First-principles data

C2H2* → 2 CH* on Al/Rh-terminated RhAl(110) by RPBE//rev-vdW-DF2 (remark: not checked against measurements) -> reaction energy at infinite separation of the adsorbed species 1.54 eV
the reaction NiO(Me-amd)* → Ni(Me-amd)* + O* on Ni(111), Me-amd: N,N'-dimethylacetamidinate by optB88-vdW//rev-vdW-DF2 (remark: this method puts whole depositions too far uphill) -> reaction energy at infinite separation of the adsorbed species 0.22 eV
the reaction IrF5* + AlH3F* → IrHF5* + AlH2F* on Ir(111) by rev-vdW-DF2 (remark: this method puts whole depositions too far uphill; a bond is so stretched that an adsorbate may be little more than its pieces) -> reaction energy at infinite separation of the adsorbed species 0.65 eV
elementary step Rh(C2H4)Cl2* + * → RhCl2* + C2H4* on Rh(111) by RPBE//rev-vdW-DF2 (remark: this method puts whole depositions too far uphill) -> reaction energy at infinite separation of the adsorbed species 0.12 eV